Q: What does PET-MAD-S 1.6 (machine-learned potential) give for Sn4S7Se (space group R3m) (-0.75% uniaxial strain along [1-100])?
A: The E_strain is 0.283 meV/atom and the uniaxial stress (+ tensile, − compressive) is -0.522 GPa.

Task: estimate the rigid-ion Morse (force field) result for BST50 (space group Fm-3m) (uniaxial strain ∥ [110]: -1%).
Answer: volume per atom 12.4 Å^3/atom

Task: estimate the DFT (r2SCAN) result for NaCrSnO4 (space group Imma).
Answer: maximum spin magnetic moment on a single atom 2.930 μ_B

Q: What does PBE+U give for GdWO4Br (space group P-1)?
A: The formation energy is -2.65 eV/atom.

Q: What does DFT (PBEsol) give for Sn3PtS7Se (space group R3m) (+1% uniaxial strain along [0001]) (remark: doubtful)?
A: The orientationally averaged electronic relative permittivity ε_r,∞ is 8.275 and the n_∞ (orientational average) is 2.877.

Task: estimate the DFT (PBEsol) result for CaAgO2 (space group Cmme) (uniaxial strain ∥ [001]: +2.4%).
Answer: maximum first-shell Ag–neighbour separation r_max 2.253 Å and average transverse strain -0.610 %

Task: estimate the hybrid DFT (HSE06) result for an atomically thin sheet of ZrSeTe (constrained to the TiSeTe lattice) (remark: doubtful: this k-mesh is coarse for a metal).
Answer: E_vac − E_F 4.65 eV

Q: What does PET-OMAD-S (machine-learned potential) give for GaAlSb2 (space group Cm) (+1.2% uniaxial strain along [100])?
A: The E_strain is 1.015 meV/atom and the uniaxial stress (+ tensile, − compressive) is 0.961 GPa.

Q: What does DFT (PBE) give for an atomically thin sheet of cadmium iodide?
A: The average two-dimensional elastic modulus E_2D is 20.37 N/m.

Q: What does HSE03 give for an atomically thin sheet of InGaSe2 (uniaxial strain of +3.2% parallel to the shortest primitive vector, no Poisson relaxation)?
A: The theoretical band-gap energy is 1.73 eV.

Task: estimate the DFT (PBE) result for Hg2Zn3S4Se (space group Imm2).
Answer: directional harmonic mean hole mass ⟨1/m_h*⟩⁻¹ 0.161 m_e

Task: estimate the WC result for InGa3Al2N6 (space group Cm) (biaxially strained by +2% in the (001) plane, cell otherwise fixed).
Answer: theoretical lowest direct band-gap energy E_dir 1.495 eV